Simulation summary

Q: What does DFT-r2SCAN give for niobium in copper?
A: The stacking-fault energy slope is -1.70 mJ/m² per at.%, the stacking-fault formation energy per unit area in the pure metal is 51.1 mJ/m² and the solute misfit volume is 8.15 Å³.

Task: estimate the r2SCAN+rVV10 with HSE06 band edges result for Fm-3m Ag(110) on Pmc21 AlGaN2(100) [wurtzite (11-20)], fit 3 (remark: this method failed a lab check: a barrier's change between two metals on one substrate).
Answer: φ_Bn 1.98 eV and φ_Bp 2.41 eV

Q: What does DFT-r2SCAN give for cubic Sc6In2O in Fm-3m?
A: The heat of formation is -1.04 eV atom⁻¹.

Task: estimate the HSE06 + spin-orbit coupling result for the junction between ZnxCd1−xSe (x = 0.1875) and Hg0.1875Cd0.5Mg0.3125S0.5Se0.5, pseudomorphic on InP(001).
Answer: conduction band offset E_c(Hg0.1875Cd0.5Mg0.3125S0.5Se0.5) − E_c(Zn0.1875Cd0.8125Se) 0.0439 eV, valence band offset E_v(Zn0.1875Cd0.8125Se) − E_v(Hg0.1875Cd0.5Mg0.3125S0.5Se0.5) 0.358 eV, calculated band gap of Zn0.1875Cd0.8125Se 1.46 eV and calculated band gap of Hg0.1875Cd0.5Mg0.3125S0.5Se0.5 1.86 eV

Task: estimate the r2SCAN+rVV10 result for P-3m1 Sc2C(01-11) on I4/mmm WSi2(001).
Answer: work of separation (WoS) 3.71 J m-2, minimum interfacial distance 1.81 Å and work function difference (Sc2C minus WSi2) -1.42 eV

Q: What does r2SCAN+rVV10 give for Im-3m Mo(111) on Fm-3m BaF2(111) (remark: this method failed a lab check: work of separation)?
A: The work of separation (WoS) is 1.33 J m-2.

Task: estimate the r2SCAN with hybrid band edges result for GaN with an a-Hf0.8Ti0.2O2 overlayer (remark: a learned potential made the glass; this method failed a lab check: barrier for electrons).
Answer: conduction-band offset ΔE_c (Hf0.8Ti0.2O2 minus GaN) 1.26 eV

Q: What does r2SCAN+rVV10 give for a film of ErMg(110) (Pm-3m) on Cu(110) (Fm-3m), fit 4?
A: The work of separation (WoS) is 2.84 J m-2, the minimum interfacial distance is 2.51 Å and the work function difference (ErMg minus Cu) is -0.752 eV.